DFT results

## gas-phase dissociative ionization e⁻ + SbH2(NMe2) → SbH(NMe2)⁺ + H + 2 e⁻
PBE0-D3(BJ)//ωB97X-D3(BJ) results
remark: not checked against measurements
0 K thermochemical limit for the reaction: 9.32 eV